DFT results

According to PBEsol+D3(BJ), Sb incorporated on the Se sublattice (next to 3 Cd and 1 Hg) in ordered Cd0.75Hg0.25Se0.5Te0.5 (space group Pm, no. 6) (1 out of 8) (remark: doubtful) has a net spin magnetic moment per cell of 0.442 μ_B and a maximum atom-resolved spin moment of 0.152 μ_B. According to r²SCAN+D3(BJ)-ATM, Br incorporated on the O sublattice (2-fold site) in Ba5V5O14 (space group P-3m1, no. 164) (1 out of 14) has a net spin magnetic moment per cell of 8 μ_B and a maximum atom-resolved spin moment of 1.888 μ_B. According to DFT (r2SCAN), Se incorporated on the Cl sublattice in KO2Cl (space group Cmcm, no. 63) (1 out of 8) has a net spin magnetic moment per cell of 1 μ_B. According to DFT (r2SCAN), Ga substituting for Zn in BeZn3S4 (space group P-43m) (1 in 12) has a net spin magnetic moment per cell of 1 μ_B and a maximum atom-resolved spin moment of 0.274 μ_B. At the DFT (r2SCAN) level, Sb incorporated on the Pt sublattice in Tl2PtCl4Br2 (space group I4/mmm, no. 139) (1 out of 4) shows a net spin magnetic moment per cell of 1 μ_B and a maximum atom-resolved spin moment of 0.194 μ_B. According to AM05, vanadium incorporated on the Al sublattice in cubic double perovskite strontium aluminum tantalate (1 out of 4) has a net spin magnetic moment per cell of 1.999 μ_B and a maximum atom-resolved spin moment of 1.550 μ_B. According to WC, Sn substituting for W (6-fold site) in La2W2O9 (space group P-1) (1 in 4) has a net spin magnetic moment per cell of 2 μ_B and a maximum atom-resolved spin moment of 0.617 μ_B. According to DFT (r2SCAN), Fe substituting for Co in LaCoN3 (space group C2/m) (25% Fe) (remark: doubtful) has a net spin magnetic moment per cell of 1 μ_B and a maximum atom-resolved spin moment of 1.662 μ_B. At the BEEF-vdW level, Te substituting for I in MgH4O2I2 (space group C2/m) (1 in 6) shows a net spin magnetic moment per cell of 1 μ_B and a maximum atom-resolved spin moment of 0.385 μ_B. At the DFT-PBEsol level, As substituting for S (site 1 of 2) in ZrS2 (space group P63mc) (1 in 16) (remark: doubtful) shows a net spin magnetic moment per cell of 0.219 μ_B and a maximum atom-resolved spin moment of 0.035 μ_B. At the DD-r²SCANH level, a neutral Cl interstitial in CsFeCl4 (space group Pnma) (24-atom cell) shows a net spin magnetic moment per cell of 19 μ_B and a maximum atom-resolved spin moment of 4.186 μ_B. At the TASK level, Ag substituting for Ti in TiO2-II (space group Pbcn) (25% Ag) shows a net spin magnetic moment per cell of 0.938 μ_B and a maximum atom-resolved spin moment of 0.300 μ_B.